Computed values

According to HSE06, V_O with 2 N substituting for 2 adjacent O, near the amorphous HfO₂/amorphous SiO₂ interface (1.2 Å deep in a-HfO₂, measured from interface 1) (remark: one site in one model; involves a charge at which two N have bonded as N2 or its anion; the defect moves or rebonds away from this site; an unsure charge correction; this method missed its lab check) has a transition level above valence band of amorphous HfO2 (+6/+5) of 1.73 eV.
According to r²SCAN on r²SCAN+rVV10 geometries, one He atom in borosilicate glass with four B to 15 Si (modelled as Si30B8O72) (at one cell's lowest site, centred 3.28 Å from the nearest atom of the undisturbed glass, closest contact He to O 3.28 Å) (remark: not checked against measurements; the glass is a bond-switching model) has a solution energy (from the free gas, negative if bound) of -0.01 eV.
At the r²SCAN on r²SCAN+rVV10 geometries level, a C atom (in C4H9O; bonded to 3 H and C; one of 3 alike) of reacted tBuOH (split into C4H9O (on Si) and H (on Ge)) on Si0.5Ge0.5(100)-(2×1), with one H on each dimer atom (coverage 0.82 per nm²) (remark: one random arrangement of the alloy; other products may be lower) shows a Bader charge of C (ground state) of -0.04 e, a Bader charge of C (with the core hole, counting its charge) of -1.11 e, an adsorbate's gain of Bader electrons with the core hole (which overstates the charge transfer) of 0.10 and a range of the initial-state C 1s shifts over the like atoms (highest less lowest) of 0.08 eV.
At the r2SCAN level, an O atom (bonded to 4 Zn; 3.94 Å from the defect) at an O vacancy holding two H (charge 0; as two H on metals; the missing O was bonded to 2 Ga and 1 Zn; nearest metals Ga at 1.8 Å, Ga at 2.1 Å, Zn at 2.1 Å, Ga at 3.5 Å and Zn at 3.7 Å) in a-GaZnO (Ga:Zn = 1:1) (remark: not checked against measurements; a learned potential made the glass; with the core hole its sign may differ) shows an initial-state O 1s binding-energy shift (relative to its element's mean in the defect-free film) of -0.47 eV and an initial-state O 1s binding-energy shift (relative to the same atom without the defect) of 0.02 eV.
At the r²SCAN+rVV10 level, a 6-atom Sb cluster on Al(111) (lowest flat-lying form) shows a shortest Sb-Sb distance within the cluster of 3.08 Å, a shortest distance to a surface Al atom of 2.68 Å, a net Hirshfeld spin moment on the cluster of 0.0 μB and an adhesion energy against the free cluster frozen in this shape (positive if bound) of 12.13 eV.
According to rev-vdW-DF2, an ordered monolayer of the sulfonic acid C18H38O3S (R-SO3H → RSO3* + H*, R = octadecyl, H* on a surface anion) on uncovered β-Ga₂O₃ (010) surface (surface density 2.91 molecules per nm², 2 in each cell) (remark: this kind of calculation missed its lab check) has a monolayer thickness (from the uncoated surface's top atom to the molecules', not counting H) of 15.0 Å.
At the r2SCAN level, B trapped at a vacancy of Ti in TiSi2 [Cmcm] (B next to 3 Si and 3 Ti, host Si displaced off the lattice sites) (remark: rough, from a coarse k-mesh) shows a relaxation volume of -3.5 Å³.
At the HSE06 level, the O interstitial at the SiO₂/Si₀.₇₅Ge₀.₂₅(001) interface (Si₀.₇₅Ge₀.₂₅ strained to Si) (7.0 Å into the Si0.75Ge0.25 from interface 2, bonded to 2 Si at charge 0, Fermi level at the VBM of Si0.75Ge0.25, against O2 molecules) (remark: one site in one model; not converged with the cell's size; not checked against measurements) shows a formation energy (charge 0) of -2.72 eV.
At the r2SCAN level, an O atom (bonded to 1 In and 3 Zn; 2.78 Å from the defect) at an O vacancy (charge 0; the missing O was bonded to 1 Ga and 2 Zn; nearest metals Zn at 1.6 Å, Ga at 1.6 Å, Zn at 2.1 Å, Zn at 3.3 Å and Ga at 3.3 Å) in non-crystalline In–Ga–Zn oxide with [In]:[Ga]:[Zn] = 1:1:2 (remark: such values missed their lab check; a learned potential made the glass; includes a lasting rearrangement of the glass) shows a quadrupole coupling C_Q of ¹⁷O of -3.59 MHz and a field-gradient asymmetry η of 0.82.
According to PBEsol ΔSCF on r²SCAN geometries, an O atom (bonded to 2 Zr at 2.02 to 2.15 Å and 1 Hf at 2.29 Å; 2.1 Å from the defect's centre; 4.0 Å into the orthorhombic Hf0.5Zr0.5O2 from the electrode's outer plane that the polarization points towards) at an O vacancy (2.0 Å into the orthorhombic Hf0.5Zr0.5O2 from the electrode's outer plane that the polarization points towards) in a stack of W(001)/orthorhombic Hf₀.₅Zr₀.₅O₂/W(001) stack (remark: atoms' shifts narrowly missed their lab check; one small model of the interface) has a core-level O 1s binding-energy shift (relative to the same atom without the defect) of -0.09 eV, an initial-state part of the O 1s shift (relative to the same atom without the defect) of 0.14 eV and a final-state (screening) part of the O 1s shift (relative to the same atom without the defect) of -0.23 eV.
According to r²SCAN-D4/SMD//B3LYP-D4, the aqueous cleavage of the Si-C bond of SiH-CH2 at a corner of the cage Si4(CH2)6, whose other corners bear H (a cluster model of SiC) by HF2⁻ (3 further explicit waters, etchant at 1 mol/L, direct path with no adduct) (remark: this method missed its lab check) has a Gibbs energy of the reactant complex relative to the separated reactants (25 °C) of 25.4 kJ/mol, a Gibbs energy of the transition state relative to the separated reactants (Si-F forms, Si-C breaks and H transfer, 25 °C) of 156.0 kJ/mol and a Gibbs energy of the product complex relative to the separated reactants (25 °C) of -52.9 kJ/mol.
According to PBEsol on HSE06 geometries, Ge on Y's site in cubic Y2O3 [Ia-3] (charge 0, spin 1/2, on the Y site with 6 O at a mean 2.28 Å, about C3 symmetry, nucleus: O with 3 Y at 2.17 to 2.23 Å, 2.62 Å from the atom with the most spin, mean of 3 alike) (remark: this charge is never the stable one) has an isotropic ¹⁷O hyperfine coupling a of -32.2 MHz, an axial ¹⁷O hyperfine coupling b (A∥ = a + 2b) of -8.23 MHz, a quadrupole coupling eQVzz/h of ¹⁷O of -1.99 MHz and a net spin on the atom (in its Voronoi cell) of 0.068 electrons.
According to binary-encounter-Bethe (BEB) theory on Hartree-Fock orbitals with an ωB97M-V threshold, gaseous InH2Et (name: ethyldihydridoindium) (remark: this method missed its lab check) has a peak total electron-impact ionization cross section of 10.6 Å².
According to HSE06 on r²SCAN geometries, an O atom (bonded to 3 In at 2.07 to 2.23 Å) in non-crystalline In–Ga–Zn oxide with [In]:[Ga]:[Zn] = 4:1:1 (quenched structure 6, no defects) (remark: such values missed their lab check; a learned potential made the glass) has a quadrupole coupling C_Q of ¹⁷O of 4.33 MHz.
According to rev-vdW-DF2, the band of the antisymmetric Mo-O stretch of O bonded to Hf and Mo (2 modes per cell) at the reacting site before the step O-H* + O-MoO2Cl* → (O)2MoO2* + HCl (earlier: MoO2Cl2 binds at O-H and loses Cl as HCl) on hydroxylated monoclinic HfO2(-111), with 2.3 terminal OH and 2.3 bridging OH per nm² (1.3 nm² cell) (remark: other bonds also changed, which the equation doesn't show) has a mean length of the stretching bonds of 1.784 Å.
According to rev-vdW-DF2//r²SCAN+rVV10, the reaction AlMe3 → AlMe2* + Me* (dissociative adsorption) on clean Cu(100) (lateral cell area of 1.01 nm²) (remark: r2SCAN+rVV10 missed its lab check on barriers; the saddle may be that of another motion) has an activation barrier (from the adsorbed state) of 0.29 eV, a transition-state energy (relative to the separated reactants) of -0.66 eV, a reverse barrier of 0.13 eV and an overall barrier (largest rise from any state to a later one) of 0.29 eV.
According to HSE06 on r²SCAN geometries, an O atom (bonded to 1 In, 1 Ga and 1 Zn; 2.90 Å from the defect) at an O vacancy with one H 3.9 Å away (charge -1; as H on metal; the missing O was bonded to 2 Ga and 1 Zn; the metals nearest to the vacant site are Ga at 1.3 Å, Ga at 2.1 Å, In at 2.1 Å, Ga at 3.3 Å and Ga at 3.4 Å) in non-crystalline In–Ga–Zn oxide with [In]:[Ga]:[Zn] = 1:2:1 (remark: such values missed their lab check; a learned potential made the glass; metals trap two of the electrons, and in HSE06 such forms are almost never as stable as charge +1) has a quadrupole coupling C_Q of ¹⁷O of 5.90 MHz.
According to r²SCAN+rVV10, rock salt Al0.75Sc0.25N with P on 4.17% of the anion sites (stress-free, one quasi-random Al36Sc12P2N46 cell) has a volume per cation site of 18.79 Å³.
At the HSE06 on r²SCAN geometries level, a Zn atom (bonded to 4 O at 1.89 to 2.01 Å) (the lower in coupling of 2 such) in a-GaZnO (Ga:Zn = 5:1) (quenched structure 5, no defects) (remark: such values missed their lab check; a learned potential made the glass) shows a quadrupole coupling C_Q of ⁶⁷Zn of -26.3 MHz.
At the r2SCAN level, an O atom (bonded to 1 In and 3 Zn; 3.25 Å from the defect) at interstitial H (charge +1; as a hydroxyl; nearest metals In at 2.4 Å, Zn at 2.5 Å, In at 2.6 Å, In at 2.7 Å and In at 3.0 Å) in non-crystalline In–Ga–Zn oxide with [In]:[Ga]:[Zn] = 5:1:6 (remark: such values missed their lab check; a learned potential made the glass) shows a quadrupole coupling C_Q of ¹⁷O of 2.39 MHz and a field-gradient asymmetry η of 0.69.
At the rev-vdW-DF2 level, the reaction Ir(MeCp)(cod)* + O* → Ir(cyclo[C(CH2)CHCHCHCH])(cod)* + OH* on Ir(100) (cod: 1,5-cyclooctadiene) shows a C-H distance in the transition state (breaking bond) of 1.21 Å, a H-O distance in the transition state (forming bond) of 1.41 Å, a magnitude of the transition state's imaginary frequency (rigid slab) of 308 cm-1, a net Bader charge on the adsorbate in the transition state of -0.46 e and a zero-point correction to the forward barrier of -0.08 eV.
At the B3LYP-D4/C-PCM level, the first transition state (TS1) for HF₂⁻ attack on Al(NH₂)₂(NH₃)-NHAl(NH₂)₂(NH₃) (a cluster representing AlN) leading to Al–N bond rupture in water (3 further explicit waters, etchant at 1 mol/L, a path on which the metal first binds the new group; at this point: Al-F forms) shows a Al-N distance (bond to the leaving group) of 1.976 Å, a magnitude of the imaginary frequency of 116 cm-1, a Al-F distance (forming bond) of 2.640 Å and an angle between the forming bond and the bond to the leaving group of 91 degrees.
At the r2SCAN level, an In atom (bonded to 5 O; 2.53 Å from the defect) at an O vacancy with one H 3.9 Å away (charge -1; as H on metal; the missing O was bonded to 2 In and 1 Ga; the metals nearest to the vacant site are In at 1.6 Å, In at 2.0 Å, In at 2.9 Å, In at 3.5 Å and Ga at 3.5 Å) in amorphous InGaZnO4 of low density (5.24 g/cm³) (remark: such values missed their lab check, which had only other elements; a learned potential made the glass; metals trap two of the electrons, and in HSE06 such forms are almost never as stable as charge +1) shows a quadrupole coupling C_Q of ¹¹⁵In of -151 MHz and a field-gradient asymmetry η of 0.57.
According to r²SCAN on r²SCAN+rVV10 geometries, a surface Si atom (bonded to 3 Si, and to Cl of the adsorbate; 0.5 Å below the adsorbate-free surface's top heavy atom) beside intact adsorbed MoO2Cl2 on clean (100) surface of silicon with p(2×2) ordering of buckled dimers (coverage = 0.85/nm2) (remark: at best metastable, as a reacted form is lower) has a Bader charge of Si (ground state) of 0.09 e and a Bader charge of Si (with the core hole, counting its charge) of -0.75 e.
At the CCSD(T)//ωB97X-D3(BJ) level, the reaction of MoF₆ with PH₃ to form Mo(PH₂)F₅ and HF in the gas phase (remark: the same calculation in ωB97M-V missed its lab check on transition metals' reaction enthalpies) shows a reaction enthalpy at 298 K of 69.5 kJ/mol.
At the HSE06 level, the magnesium-tin pair (Mg_C–Sn_C) in diamond (carbon) (charge +2, spin 1, about C3v symmetry, nucleus: C with 4 C at 1.51 to 1.56 Å, 1.51 Å from the atom with the most spin, mean of 6 alike) (remark: probably depends on the cell's size) shows a principal ¹³C hyperfine value (smallest in size) of -1.83 MHz, a principal ¹³C hyperfine value (middle in size) of -4.85 MHz, a principal ¹³C hyperfine value (largest in size) of -5.72 MHz and a core-polarization part of the isotropic ¹³C hyperfine coupling of -0.91 MHz.
At the RPBE//r²SCAN+rVV10 level, the removal of one surface atom as GeBr(g) on Ge(111) with one H on every top Ge atom after H→Br exchange of 4.8 per nm² (A = 1.25 nm² per surface cell) (remark: not checked against measurements; an upper bound) shows a removal energy (at the easiest site found, with any ligands taken from the surface) of 3.13 eV.
At the DD-r²SCAN level, the carbon-hydrogen pair (C_Si–Hᵢ) in alpha-quartz silica (N↑ − N↓ equivalent to 0 μB at q = +1 and 1 μB at q = 0, higher-lying local minimum at q = 0) (remark: one charge is never the lowest (negative U); one vibration describes it poorly; such values missed their lab check) shows a Huang Rhys factor (charge +1, from the geometry of charge 0) of 43, an effective phonon energy (charge +1, along the +1/0 configuration coordinate) of 66 meV, a Huang Rhys factor (charge 0, from the geometry of charge +1) of 30, an effective phonon energy (charge 0, along the +1/0 configuration coordinate) of 69 meV, an emission width at 0 K (electron capture at charge +1) of 0.55 eV and an emission width at 0 K (hole capture at charge 0) of 0.85 eV.
At the r²SCAN ΔSCF on r²SCAN+rVV10 geometries level, a C atom (bonded to H, O and C, and to 2 W of the surface) of intact adsorbed benzaldehyde on bare W(110) (coverage 0.88 per nm²) (remark: its lab check passed, but had no case like this) shows a core-level C 1s binding energy (from the Fermi level, calibrated to one measured line) of 285.83 eV.
According to r2SCAN, an In atom (bonded to 6 O; 2.32 Å from the defect) at interstitial H (charge +1; as a hydroxyl; nearest metals In at 2.3 Å, In at 2.6 Å, In at 2.7 Å, In at 2.9 Å and In at 3.3 Å) in non-crystalline In–Ga–Zn oxide with [In]:[Ga]:[Zn] = 3:1:1 (remark: such values missed their lab check, which had only other elements; a learned potential made the glass; includes a lasting rearrangement of the glass) has a quadrupole coupling C_Q of ¹¹⁵In of -97 MHz and a field-gradient asymmetry η of 0.60.
According to r²SCAN+rVV10, a ferroelectric Pca2_1 Hf₀.₅Zr₀.₅O₂(001) film sandwiched between Ti-terminated TiN(111) electrodes under short-circuit conditions (8 cation planes thick, ordered alloy, rock-salt TiN strained to fit the film, abrupt single-domain model, polarization counted from cubic fluorite, polarized from bottom to top, with one added O atom between cation planes 3 and 4 from the bottom, one per 79 Å², neutral cell, planes counted from the interface that the polarization points away from) (remark: not checked against measurements; the film became distorted at an interface) has a mean cation Bader charge in cation plane 1 of 2.24 e, a mean cation Bader charge in cation plane 2 of 2.66 e, a mean cation Bader charge in cation plane 3 of 2.66 e, a mean cation Bader charge in cation plane 4 of 2.67 e, a mean cation Bader charge in cation plane 5 of 2.67 e and a mean cation Bader charge in cation plane 6 of 2.66 e.
At the r²SCAN-D4//ωB97X-D3(BJ) level, the reactant complex of the gas-phase reaction CoCp(CO)2 + Si(OCH3)(OSiH3)3 → Co(CH3O)(CO)2 + Si(OSiH3)3(cyclo[CHCHCHCHCH]) (singlet; second reactant: a molecular model of a methoxy group; surface modeled: silica) (remark: not checked against measurements) shows an enthalpy at 298 K relative to the separated reactants of -23.1 kJ/mol.